HSE06@PBE predicts that V_O^× (site 3 of 4) in HfSn2GeO8 (Cmm2) (24-atom supercell) has a calculated largest Eg near the Fermi energy of 2.920 eV and a calculated E_gap (HOMO-LUMO) of 2.920 eV.